Computed values

According to PBEsol, W2CoAl3 (space group R-3m) has a V/N of 13 A^3/atom.
At the PBEsol level, Mn4MoNb5 (space group P4/mmm, #123) shows a density ρ of 9.012 g/cm3, a mean nearest-neighbour (NN) spacing of 2.645 Å, an a-axis lattice constant of 3.063 Å, a cell parameter along the c axis of 15.33 Å and an average distance from the Mo site to its 8 nearest neighbors of 2.713 Å.
According to r2SCAN+rVV10, Cr2KO8RbSr (space group R3m, #160) (+3% (0001) biaxial strain) has a V/N of 16 A^3/atom.
According to r2SCAN+D3(BJ), BiOPS2 (space group P4/nmm, #129) (under 1 GPa) has an a-axis lattice constant of 3.713 Å, a cell parameter along the c axis of 12.88 Å, a density ρ of 5.987 g/cm3, a mean nearest-neighbour (NN) spacing of 2.267 Å, a minimum first-shell distance around S of 2.064 Å and a largest S–ligand distance in the first coordination shell of 2.635 Å.